Calculated properties

rVV10 gives HfSe5 (space group Cmcm) an average volume per atom of 26.9 Å3/atom.
DFT-r2SCAN predicts that In₃GaN₄ (space group R3̄m) has an average volume per atom of 11.9 Å3/atom.
HISS gives Y₅LuRu₄Ni₂ (space group I4/mmm) an average volume per atom of 19.1 Å3/atom.
DFT-r2SCAN gives RbTlO (space group C2/m) an average volume per atom of 25.7 Å3/atom.
r2SCAN+D3(BJ) gives Bi₄STe₂Se₃ (space group Cm) an average volume per atom of 30.4 Å3/atom.
SevenNet-0 (machine-learned potential) predicts that Mg₅ZnO₆ (space group P4̄m2) has an average volume per atom of 15.0 Å3/atom.
PET-MAD-S 1.6 (machine-learned potential) predicts that Pt₂Sn (space group I4/mmm) has an average volume per atom of 19.3 Å3/atom.
DFT-r2SCAN gives Be8S7O (space group Imm2) an average volume per atom of 14.0 Å3/atom.